Simulation summary

crystal & symmetry & case & method & result \\
\hline
D8m pentatungsten trisilicide (101) surface & - & - & DFT (r2SCAN) & WF 4.68 eV \\
Nb2VS4 & P-31m & - & r2SCAN+rVV10 & bulk modulus 101 GPa \\
Na3CoO(CO3)2 & P1 & - & r2SCAN+U & max. atomic moment 2.60 μ_B; spontaneous magnetization 0.00 T; energetic preference for ferromagnetism over the lowest-lying alternative ordering -1.8 meV per magnetic atom \\
Fe4CoNiPd2Al8 & P4/mmm & - & PBEsol+DMFT at 600 K with a fixed double counting & DMFT magnetic-ion character of the band-edge states (lesser of the two edge values, 0 if there is no gap or a broad band defines it) 0.00 % \\
MoGa2As4 & P-6m2 & - & DFT (LDA) & magnetic moment 0.00 μB/atom \\
CrTeI & Pmmn & - & r2SCAN+rVV10 fit to orders, Monte Carlo & Curie temperature from exchange parameters fitted to energies of magnetic configurations 252 K \\
CoBr2 & Pnnm & (100) surface & r2SCAN+rVV10 & surface energy per unit area 0.31 J m⁻² \\
NbVSe6 & Pm & - & r2SCAN+rVV10 & bulk modulus 43 GPa \\